With RPBE, we obtain for a near-interface Ge dangling bond with two Si and one Ge back-bonds at SiO2 on strain-relaxed Si0.25Ge0.75(001) (1.4 Å into the Si0.25Ge0.75 from interface 1, total charge 0, reaction: Ge• + HF → Ge-F + H) (remark: one path at one site in one model; the released atom ends up bonded, not free; not checked against measurements) an activation barrier in the forward direction of 1.48 eV.
With DD-RSH-CAM, we obtain for Ru on Nb's site in ferroelectric LiNbO3 (R3c) a zero-phonon line (ZPL) for hole capture at q = -1 of 3.48 eV, a Franck–Condon shift for hole capture at charge -1 of 0.98 eV, an average phonon energy ⟨ħω⟩ for hole trapping at a defect of charge -1 of 85 meV, a lower bound on the Huang–Rhys factor S for hole capture in charge state -1 of 11.5, a crossing-point barrier for nonradiative multiphonon hole capture by the center in charge state -1 of 1.60 eV and an emission peak energy for radiative hole capture in charge state -1 of 2.50 eV.